Computed values

According to r2SCAN, the (11-20) surface of Ba2AuP in R-3m (4.6 Å film) has a CBM depth below vacuum of 1.9 eV.
According to PBEsol, neutral Vac_{K} in KHfO3 in C2/m (simulation box of 40 atoms) has a net spin magnetization integrated over the cell of 1 Bohr magnetons and a highest spin moment of any atom of 0.116 Bohr magnetons.